Computed values

Formula  Space group  Method  m_h* (harmonic average over directions) [m₀]
BaHfS3  R-3c  r²SCAN+SOC  0.356